First-principles data

LDA run on SnCuO2 (space group P4mm, No. 99), two-dimensional (2D) nanosheet, 2 layers finished: cleavage energy Ecl = 0.5 J m⁻²
LDA run on WS2 (space group P63/mmc), sheet, 1 layer finished: cleavage energy Ecl = 0.2 J m⁻²
PBE+D3(BJ) run on 2H-niobium disulphide, two-dimensional (2D) nanosheet, 5 layers finished: cleavage energy Ecl = 0.6 J m⁻²
rev-vdW-DF2 run on Sn2SSe3 (space group Pm, No. 6), two-dimensional (2D) nanosheet, 1 layer finished: cleavage energy Ecl = 0.3 J m⁻²
r²SCAN+D3(BJ) run on HgPSe3 (space group C2/c, No. 15), two-dimensional (2D) nanosheet, 1 layer finished: cleavage energy Ecl = 0.3 J m⁻²
rev-vdW-DF2 run on WSeS (space group C2/m), sheet, 3 layers finished: cleavage energy Ecl = 0.4 J m⁻²
PBE+D3(BJ) run on Sn3SSe5 (space group R3, No. 146), two-dimensional (2D) nanosheet, 1 layer finished: cleavage energy Ecl = 0.4 J m⁻²
PET-MAD-S 1.6+D3(BJ) (machine-learned potential) run on SiV2MoO10 (space group P-4, No. 81), two-dimensional (2D) nanosheet, 1 layer finished: cleavage energy Ecl = 0.6 J m⁻²
LDA run on 4H-tin(IV) sulfide, two-dimensional (2D) nanosheet, 2 layers finished: cleavage energy Ecl = 0.2 J m⁻²
MACE-MPA-0+D3(BJ) (machine-learned potential) run on NiBr2 (nickel(II) bromide) (space group R-3m, No. 166), two-dimensional (2D) nanosheet, 4 layers finished: cleavage energy Ecl = 0.3 J m⁻²
r²SCAN+D3(BJ) run on WMo3SSe7 (space group Cm, No. 8), two-dimensional (2D) nanosheet, 2 layers finished: cleavage energy Ecl = 0.5 J m⁻²
LDA run on rhombohedral bismuth(III) selenide, two-dimensional (2D) nanosheet, 2 layers finished: cleavage energy Ecl = 0.3 J m⁻²
PET-MAD-S 1.6+D3(BJ) (machine-learned potential) run on Sn2NBr (space group Pmn21), sheet, 1 layer finished: cleavage energy Ecl = 0.3 J m⁻²
r²SCAN+D3(BJ) run on Sb2S3 (antimony sulfide) (space group Pnma, No. 62), two-dimensional (2D) nanosheet, 2 layers (remark: doubtful: it includes the strain energy of another functional's geometry) finished: cleavage energy Ecl = 0.5 J m⁻²
rVV10 run on MoSeTe (space group P63mc), sheet, 2 layers finished: cleavage energy Ecl = 0.5 J m⁻²
rVV10 run on WMoTe4 (space group Pmmn, No. 59), two-dimensional (2D) nanosheet, 1 layer finished: cleavage energy Ecl = 0.5 J m⁻²
PBE+D3(BJ) run on Hg2GeO4 (space group Fddd, No. 70), two-dimensional (2D) nanosheet, 2 layers finished: cleavage energy Ecl = 0.7 J m⁻²
PBE+D3(BJ) run on W2MoS6 (space group Cm), sheet, 2 layers finished: cleavage energy Ecl = 0.6 J m⁻²
PET-MAD-S 1.6+D3(BJ) (machine-learned potential) run on alpha-magnesium dichloride, two-dimensional (2D) nanosheet, 1 layer finished: cleavage energy Ecl = 0.2 J m⁻²
PBE+D3(BJ) run on Bi2Sb2Se3Te3 (space group Cm, No. 8), two-dimensional (2D) nanosheet, 3 layers finished: cleavage energy Ecl = 0.4 J m⁻²
vdW-DF-C09 run on Sb2SeTe2 (space group R3m), sheet, 2 layers finished: cleavage energy Ecl = 0.5 J m⁻²
LDA run on C (carbon) (space group R-3m, No. 166), two-dimensional (2D) nanosheet, 2 layers finished: cleavage energy Ecl = 0.1 J m⁻²
r²SCAN+D3(BJ) run on Pd3P2S8 (space group P-3m1), sheet, 1 layer finished: cleavage energy Ecl = 0.4 J m⁻²
PBE+D3(BJ) run on VOCl (space group Pmmn), sheet, 2 layers finished: cleavage energy Ecl = 0.3 J m⁻²
PBE+D3(BJ) run on NbWS4 (space group Cm), sheet, 2 layers finished: cleavage energy Ecl = 0.6 J m⁻²
PBE+D3(BJ) run on TaReS4 (space group Pm, No. 6), two-dimensional (2D) nanosheet, 1 layer finished: cleavage energy Ecl = 0.5 J m⁻²
LDA run on GeBi2Te4 (space group R-3m, No. 166), two-dimensional (2D) nanosheet, 1 layer finished: cleavage energy Ecl = 0.3 J m⁻²
PET-OMat-S+D3(BJ) (machine-learned potential) run on W2S3Se (space group Cm, No. 8), two-dimensional (2D) nanosheet, 2 layers finished: cleavage energy Ecl = 0.5 J m⁻²
PBE+D3(BJ) run on 1T-tin(IV) selenide, two-dimensional (2D) nanosheet, 4 layers finished: cleavage energy Ecl = 0.4 J m⁻²
PBE+D3(BJ) run on ZrNBr (zirconium nitride bromide) (space group Pmmn, No. 59), two-dimensional (2D) nanosheet, 2 layers finished: cleavage energy Ecl = 0.3 J m⁻²
SevenNet-0+D3(BJ) (machine-learned potential) run on ZrNCl (space group R-3m), sheet, 1 layer finished: cleavage energy Ecl = 0.3 J m⁻²
SevenNet-l3i5+D3(BJ) (machine-learned potential) run on GaS (gallium(II) sulfide) (space group R-3m, No. 166), two-dimensional (2D) nanosheet, 3 layers finished: cleavage energy Ecl = 0.3 J m⁻²